{"formula": "Al2 Ca6 O1", "sg": "C2/m", "case": "N atom occupying an O lattice site (N_O), 1 in every 4 substituted", "xc": "r2SCAN", "cell parameter a [Å]": 11.97, "b [Å]": 7.082, "cell parameter along the c axis [Å]": 7.110, "mean dopant–neighbour distance over the 6 closest atoms [Å]": 2.375, "lattice volume change on a per-atom basis [%]": 0.828}
{"formula": "ordered Mg₀.₁₂₅Zn₀.₈₇₅Se₀.₂₅Te₀.₇₅", "sg": "P1", "xc": "HSE06", "cell parameter a [Å]": 4.293, "b [Å]": 7.446, "cell parameter along the c axis [Å]": 14.86}
{"formula": "TiSe2", "sg": "P63/mmc", "xc": "r2SCAN+D3(BJ)", "cell parameter a [Å]": 3.509, "cell parameter along the c axis [Å]": 24.30, "calculated density [g/cm^3]": 5.277, "nearest-neighbor distance averaged over all atoms [Å]": 2.556, "average spacing between adjacent layers [Å]": 6.074, "measured": "TiSe2 (hexagonal, P-3m1): density 5.26 g/cm³"}
{"formula": "Fe1 Ga2 Ir4 Zn1", "sg": "P4/mmm", "case": "Ge atom occupying a Ga lattice site (Ge_Ga) (site 1 of 2), 1 in every 8 substituted", "xc": "PBEsol", "cell parameter a [Å]": 4.244, "cell parameter along the c axis [Å]": 5.987, "mean dopant–neighbour distance over the 8 closest atoms [Å]": 2.582, "lattice volume change on a per-atom basis [%]": 0.094}
{"formula": "Rb2MoO2S2", "sg": "C2/c", "case": "V substituting for Mo, 1 in 4", "xc": "HSE06", "cell parameter a [Å]": 11.91, "b [Å]": 7.352, "cell parameter along the c axis [Å]": 10.24, "mean dopant–neighbour distance over the 2 closest atoms [Å]": 1.638, "lattice volume change on a per-atom basis [%]": -0.099}
{"formula": "Hf1 Pt1 Sr1", "sg": "P4/nmm", "xc": "r2SCAN", "cell parameter a [Å]": 4.693, "cell parameter along the c axis [Å]": 7.395}
{"formula": "Mo1 Se1 Te1", "sg": "P6₃mc", "xc": "rev-vdW-DF2", "cell parameter a [Å]": 3.418, "cell parameter along the c axis [Å]": 13.50, "calculated density [g/cm^3]": 7.356, "nearest-neighbor distance averaged over all atoms [Å]": 2.610, "average spacing between adjacent layers [Å]": 6.748}
{"formula": "Ge2Sb4S3Te5", "sg": "Cm", "case": "Br substituting for S (site 1 of 3), 1 in 9", "xc": "r2SCAN+rVV10", "cell parameter a [Å]": 7.135, "b [Å]": 4.169, "cell parameter along the c axis [Å]": 26.93, "mean dopant–neighbour distance over the 6 closest atoms [Å]": 3.160, "lattice volume change on a per-atom basis [%]": 1.824}
{"formula": "ordered In₀.₇₅Ga₀.₂₅Se", "sg": "Cm", "xc": "r2SCAN+D3(BJ)", "cell parameter a [Å]": 6.842, "b [Å]": 3.953, "cell parameter along the c axis [Å]": 16.86, "calculated density [g/cm^3]": 5.366, "nearest-neighbor distance averaged over all atoms [Å]": 2.599, "average distance from Se to its 3 nearest neighbors [Å]": 2.601}
{"formula": "Nb2 Si2 Ti1", "sg": "P4/mbm", "case": "In atom occupying a Si lattice site (In_Si), 1 in every 12 substituted", "xc": "r2SCAN", "cell parameter a [Å]": 6.724, "cell parameter along the c axis [Å]": 3.509, "mean dopant–neighbour distance over the 9 closest atoms [Å]": 2.720, "lattice volume change on a per-atom basis [%]": 2.149}
{"formula": "Au1 Pd2 Sb1 Sn1", "sg": "P3m1", "case": "Al atom occupying a Sn lattice site (Al_Sn), 1 in every 6 substituted", "xc": "r2SCAN", "cell parameter a [Å]": 4.460, "cell parameter along the c axis [Å]": 5.667, "mean dopant–neighbour distance over the 6 closest atoms [Å]": 2.594, "lattice volume change on a per-atom basis [%]": -1.592}
{"formula": "Hf2 Nb1 O8 Sc1", "sg": "C2", "case": "F atom occupying an O lattice site (F_O) (4-fold site), 1 in every 16 substituted", "xc": "HSE06", "cell parameter a [Å]": 5.074, "cell parameter along the c axis [Å]": 10.26, "avg. dopant–NN distance [Å]": 2.150, "lattice volume change on a per-atom basis [%]": -0.013}
{"formula": "N7 Ti5 Zr2", "sg": "R-3m", "xc": "r2SCAN", "cell parameter a [Å]": 3.069, "cell parameter along the c axis [Å]": 52.62}
{"formula": "Zr3Ti3GeSi2", "sg": "P-62m", "xc": "r2SCAN", "cell parameter a [Å]": 7.072, "cell parameter along the c axis [Å]": 3.695, "calculated density [g/cm^3]": 5.666, "nearest-neighbor distance averaged over all atoms [Å]": 2.684, "average distance from Ti to its 12 nearest neighbors [Å]": 2.940}
{"formula": "La2Ag3InAl4", "sg": "P-4m2", "case": "Li substituting for Ag (5-fold site), 1 in 12", "xc": "r2SCAN", "cell parameter a [Å]": 4.453, "cell parameter along the c axis [Å]": 11.02, "mean dopant–neighbour distance over the 5 closest atoms [Å]": 2.600, "lattice volume change on a per-atom basis [%]": 0.006}
{"formula": "Ca8Pt5Au", "sg": "I-4", "case": "Sc substituting for Ca (3-fold site), 1 in 16", "xc": "r2SCAN", "cell parameter a [Å]": 8.755, "cell parameter along the c axis [Å]": 8.736, "mean dopant–neighbour distance over the 3 closest atoms [Å]": 2.685, "lattice volume change on a per-atom basis [%]": -0.898}